Computed values

Task: estimate the r²SCAN with a full core hole result for an O atom (neighbours Zn at 1.98 Å (which has 4 O), Zn at 2.06 Å (5 O), In at 2.10 Å (5 O), In at 2.16 Å (5 O)) in reduced-density amorphous InGaZnO4 (ρ = 4.75 g cm⁻³) (quenched sample no. 6, free of defects, convolved with a 1 eV broadening function, energies calibrated on the observed peak of ZnO) (remark: not checked against measurements; a learned potential made the glass).
Answer: O K-edge XANES peak height (absolute cross section, peak 1 of 3) 1.03 Mb, oxygen K-edge photoabsorption cross section at peak 2 of 3 0.72 Mb and photoabsorption cross-section σ at the 3rd of 3 O K-edge peaks 0.59 Mb

Task: estimate the LAK with a full core hole on r²SCAN geometries result for an O atom (neighbours In at 2.08 Å (which has 6 O), In at 2.12 Å (5 O), In at 2.14 Å (5 O)) in amorphous In-Zn oxide (In:Zn = 2:1) (defect-free, quenched sample 4, 1 eV broadening, energy scale calibrated to ZnO's measured peak) (remark: not checked against measurements; a learned potential made the glass).
Answer: O K-edge XANES peak height (absolute cross section, peak 1 of 2) 1.03 Mb and oxygen K-edge photoabsorption cross section at peak 2 of 2 0.65 Mb

Q: What does LAK with a full core hole on r²SCAN geometries give for an O atom (neighbours Ga at 1.89 Å (which has 4 O), Ga at 1.90 Å (5 O), In at 2.33 Å (6 O), In at 2.48 Å (6 O)) in non-crystalline In–Ga–Zn oxide with [In]:[Ga]:[Zn] = 2:1:2 (quenched sample no. 7, free of defects, convolved with a 1 eV broadening function, energies calibrated on the observed peak of ZnO) (remark: not checked against measurements; a learned potential made the glass)?
A: The O K-edge XANES peak height (absolute cross section, peak 1 of 3) is 1.38 Mb, the oxygen K-edge photoabsorption cross section at peak 2 of 3 is 0.83 Mb and the photoabsorption cross-section σ at the 3rd of 3 O K-edge peaks is 0.49 Mb.

Q: What does LAK with a full core hole on r²SCAN geometries give for an O atom (neighbours Ga at 1.85 Å (which has 4 O), Ga at 1.86 Å (4 O), Zn at 1.99 Å (4 O)) in Ga-Zn-O in the amorphous phase (Ga:Zn at. ratio 2:1) (quenched sample no. 8, free of defects, convolved with a 1 eV broadening function, energies calibrated on the observed peak of ZnO) (remark: not checked against measurements; a learned potential made the glass)?
A: The O K-edge XANES peak height (absolute cross section, peak 1 of 2) is 1.24 Mb and the oxygen K-edge photoabsorption cross section at peak 2 of 2 is 0.59 Mb.